Calculated properties

## orthorhombic K₂CrMnF₁₀ [Pmc2₁]
PBE+U results
cell length a: 5.487 Å
b lattice parameter: 7.620 Å
unit-cell parameter c: 10.44 Å

## orthorhombic Ag₂CuSn [Pmm2], -1.6% biaxial strain in the (001) plane
PET-OMAD-S (machine-learned potential) results
V/N: 16.6 Å³ per atom

## hexagonal Hg₃AsSe₄I [P6₃mc]
DFT (PBEsol) results
V/N: 28.6 Å³ per atom

## Pt6SbP [I4mm]
PET-OMAD-S (machine-learned potential) results
V/N: 15.8 Å³ per atom

## orthorhombic BaSrHf₂O₆ [Pmm2], +2% biaxial strain in the (100) plane
DFT (PBEsol) results
electron band mass: 0.52 mₑ

## orthorhombic TaTiSi₂ [Cmmm], +0.8% biaxial strain in the (010) plane
DFT-LDA results
frequency of the lowest Γ-point optical mode (negative values denote imaginary frequencies): 35.05 cm⁻¹

## cubic Nb [Im3̄m]
AM05 results
N(E) within ~0.2 eV of E_F: 1.484 states/eV per atom
mean Fermi velocity ⟨v_F⟩: 5.702 10⁵ m/s

## tetragonal Ti₂CoCu [P4/mmm]
r2SCAN meta-GGA results
N(E) within ~0.2 eV of E_F: 0.711 states/eV per atom
mean Fermi velocity ⟨v_F⟩: 3.270 10⁵ m/s

## GeBi₂S₂Te₂, sheet
DFT (PBE) results
remark: doubtful
electron affinity χ: 5.26 eV

## tetragonal CuIn₄ [I4/mmm], -3% uniaxial strain along [100]
RPBE results
N(E) within ~0.2 eV of E_F: 0.411 states/eV per atom

## hexagonal Co₂PBr [P6̄m2]
DFT (PBEsol) results
remark: without LO-TO splitting
highest Γ-point phonon frequency: 425 cm⁻¹

## anatase TiO₂, +2% biaxial strain in the (001) plane, other dimensions held
DFT-LDA results
strain energy: 13.52 meV per atom
average of the two in-plane principal stresses (tension taken as positive): 9.872 GPa

## hexagonal Sc₂CuSiN₄ [P6̄m2]
DFT (PBE) results
N(E) within ~0.2 eV of E_F: 0.491 states/eV per atom

## rhombohedral InGaAsSb [R3m], +1.5% uniaxial strain along [11-20]
DFT (PBEsol) results
V/N: 28.6 Å³ per atom

## cubic MnZn [Pm3̄m]
WC results
total magnetic moment per atom: 1.39 μ_B/atom

## trigonal PbIrPAs [P3m1], -2% biaxial strain in the (0001) plane
r2SCAN meta-GGA results
V/N: 24.2 Å³ per atom

## Pt6Ge2Si [P-6]
AM05 results
remark: doubtful: it includes the strain energy of another functional's geometry
ΔE_f: -0.48 eV/atom

## GaIn2BN4 [Pm]
r2SCAN meta-GGA results
electron band mass: 0.17 mₑ

## rhombohedral ordered Mg₀.₅Zn₀.₅O [R3̄m], +1.5% biaxial strain in the (0001) plane
rigid-ion Morse (force field) results
remark: without LO-TO splitting
highest Γ-point phonon frequency: 691 cm⁻¹

## tetragonal Mn₃CoCu₂Al₆ [P4/mmm], at 20 GPa
DFT (PBEsol) results
cell length a: 2.747 Å
unit-cell parameter c: 17.84 Å
D_calc: 6.322 g/cc
average distance from each atom to its closest neighbor: 2.435 Å
d_min(Al–first shell): 2.381 Å
maximum first-shell Al–neighbour separation r_max: 2.752 Å

## tetragonal ReMoO₆ [P4/nmm], -4.5% biaxial strain in the (001) plane
r2SCAN meta-GGA results
N(E) within ~0.4 eV of E_F: 0.149 states/eV per atom
average of the two in-plane principal stresses (tension taken as positive): -9.022 GPa

## rhombohedral TaV₆N₇ [R3̄]
MS2 results
remark: doubtful: it includes the strain energy of another functional's geometry
ΔE_f: -1.08 eV/atom

## rhombohedral MgHfP₂ [R3̄m]
DFT (PBE) results
remark: without LO-TO splitting
highest Γ-point phonon frequency: 336 cm⁻¹

## monoclinic ZnGaS₂Cl [P2/m], at 1.5 GPa
DFT (PBE) results
calculated E_g^dir: 1.058 eV

## tetragonal AsGa₂AlN₄ [P4̄m2], at 3 GPa
DFT (PBE) results
V/N: 12.5 Å³ per atom

## hexagonal LiNbO₂ [P6₃/mmc], +1% biaxial strain in the (0001) plane
WC results
strain energy: 3.253 meV per atom
average of the two in-plane principal stresses (tension taken as positive): 5.248 GPa

## trigonal Ga₅AlSb₆ [P31m]
DFT-LDA results
V/N: 27.9 Å³ per atom

## trigonal SnGa₄Te₇ [P3̄m1]
PBE+D3(BJ) results
N(E) within ~0.4 eV of E_F: 0.433 states/eV per atom

## trigonal In₂SSe₂ [P3̄m1]
r2SCAN+D3(BJ) results
V/N: 24.8 Å³ per atom

## Na2TaNO6 [R32]
DFT (PBEsol) results
calculated band gap E_g: 1.25 eV

## tetragonal NaSrV₂O₆ [P4/mmm]
PBE+U results
total magnetic moment per atom: 0.10 μ_B/atom

## orthorhombic Th₂CoN₃ [Immm]
DFT (PBEsol) results
V/N: 13.7 Å³ per atom